C10H8As3O6Nb in C2, no. 5 by r2SCAN+D3(BJ) → ⟨d⟩ from the Nb site to its 2 NNs 1.752 Å